| Crystal | Case | Theory | Remark | Mean linear lattice strain if the cell were freed [%] | Lattice strain along c if the cell were freed [%] | Lattice strain perpendicular to c if the cell were freed [%] | Linear lattice strain per dopant density [Å³] | Calculated change in the band gap from the dopants' lattice strain alone [eV] |
|---|---|---|---|---|---|---|---|---|
| Nb-doped 2H-WS2 (P63/mmc, 12.5% of W sites substituted, 2.3×10²¹ cm⁻³) | bulk layered crystal, periodic array of neutral dopants, at the undoped r2SCAN+rVV10 lattice | r2SCAN+rVV10 | not checked against measurements | 0.070 | -1.396 | 0.804 | 0.31 | -0.083 |
| InGaZnO4 (R3m) with Ge on 11.1% of the Zn sites (1.4×10²¹ cm⁻³) | crystal with Ga and Zn in separate layers, periodic array of neutral dopants, at the undoped r2SCAN lattice | r²SCAN | not checked against measurements | 0.368 | 0.570 | 0.266 | 2.70 | -0.048 |